Task: estimate the DFT-PBE result for the (010) surface of marcasite-type RuAs2 (12.3 Å film) (remark: doubtful: it includes the strain energy of another functional's geometry).
Answer: surface energy 1.30 J/m²

Q: What does DFT-r2SCAN give for Cu_Mg in ilmenite-type MgSnO3 [R-3] (1 in 8)?
A: The lattice constant a is 5.267 Å, the lattice constant c is 14.10 Å, the mean distance from the doped site to its 6 nearest neighbours is 2.138 Å and the change in volume per atom is 0.027 %.

Task: estimate the DFT-PBE result for the (10-10) surface of LuF3 [P-3m1] (6.7 Å film) (remark: doubtful: it includes the strain energy of another functional's geometry).
Answer: surface energy 0.20 J/m²

Task: estimate the PBE+D3(BJ) result for a free-standing 2D crystal of SnZnSe2 [R3m] (2 layers) (remark: doubtful).
Answer: ionization potential 6.16 eV